First-principles data

previously adsorbate-free (111) face of Cu2O loaded with 14.5 HCl per square nanometer, cell area 1.24 nm²; r2SCAN+rVV10 (remark: a rebuilt layer, which a real surface needn't reach; from a provisional projection); pre-modification mean ICOHP of the back bonds to Cu that survive, at surface O that becomes bonded to 2 added H -2.62 eV; average O-Cu back-bond ICOHP after surface modification (unbroken bonds, surface O with 2 added H) -2.43 eV